Y$_4$Ir$_2$AgAuC$_2$ in I4/mmm; MACE-MPA-0 (machine-learned potential); atomic volume 19.8 Å3/atom